First-principles data

r2SCAN+rVV10 predicts that Ba$_{2}$Pd$_{4}$AuBi$_{3}$ (P$\bar{4}$m2) has an ε$_{2}$^inter(0.5 eV) of 56, an ε$_{2}$^inter(0.75 eV) of 37, an ε$_{2}$^inter(1 eV) of 21, an ε$_{2}$^inter(1.25 eV) of 15, an ε$_{2}$^inter(1.5 eV) of 13 and an ε$_{2}$^inter(2 eV) of 12.
r2SCAN gives SrRhIrP$_{2}$ (I$\bar{4}$m2) an ε$_{2}$^inter(0.5 eV) of 18, an ε$_{2}$^inter(0.75 eV) of 14, an ε$_{2}$^inter(1 eV) of 14, an ε$_{2}$^inter(1.25 eV) of 17, an ε$_{2}$^inter(1.5 eV) of 15 and an ε$_{2}$^inter(2 eV) of 10.